DFT results

Q: What does HSE06-D3(BJ)//r2SCAN+rVV10 with a ωB97M-V cluster correction give for the etch step (*O)SiF3 + HF(g) + H2O(g) → *OH + H2O(g) + SiF4(g) (HF breaking the last Si-O back bond, with H2O as the proton's relay; once the site has reacted with 1 HF) on α-quartz SiO2(0001) surface with 9.7 F atoms/nm² (1.44 nm² cell) (remark: r2SCAN+rVV10 missed its lab check on barriers; a higher saddle may lie on the way; the saddle covers only a later part of the step; the saddle covers only part of the step)?
A: The reverse barrier from the adsorbed products is 1.39 eV.

Task: estimate the HSE06-D3(BJ)//r2SCAN+rVV10 result for the etch step (*Si)Si(OH)3 + H2O(g) + H2O(g) → *SiH + H2O(g) + Si(OH)4(g) (H2O breaking the last Si-Si back bond, with a second H2O as the proton's relay; once the site has reacted with 2 H2O) on Si(111), with one H on each top Si atom (1.15 nm² cell) (remark: r2SCAN+rVV10 missed its lab check on barriers; may include the relief of strain in an etched pit).
Answer: reverse activation barrier measured from an intermediate state 2.31 eV

Q: What does RPBE//r2SCAN+rVV10 give for the etch step (*N)2Si(OH)2 + H2O(g) → (*N)Si(OH)3 + *NH (H2O breaking the Si-N back bond; once the site has reacted with 1 H2O; the site also has a dative bond to *NH2) on β-Si3N4(0001) with surface densities of 6.0 NH2/nm² and 6.0 NH/nm² (1.50 nm² cell) (remark: r2SCAN+rVV10 missed its lab check on barriers; a higher saddle may lie on the way; a lower path may exist; other bonds change too)?
A: The E_a,rev is 2.46 eV.

Q: What does rev-vdW-DF2//r2SCAN+rVV10 give for the reaction AsH2* + H* → AsH* + H2(g) (elimination from an adsorbed fragment; the group's H leaves with the other site's H) at the two atoms of one dimer (Ge-AsH2 and Ge-H) on otherwise H-covered Si(001)-2×1 (2.36 nm² cell) (remark: not checked against measurements; a spin crossing wasn't calculated; its electronic state is in doubt; the path's product lies well above the lowest)?
A: The reverse barrier from the adsorbed products is -0.05 eV.

Task: estimate the HISS result for near-interfacial V_O in model 2 of an amorphous SiO2/InGaZnO4 bilayer, both layers amorphous (1.3 Å into the amorphous InGaZnO4 from interface 2, total charge 0, reaction: the O vacancy + H2 → 2 H on its cations) (remark: one path at one site in one model; an end point may not be fully relaxed; more than one step, with one saddle converged; not checked against measurements).
Answer: activation energy of the reverse reaction 1.56 eV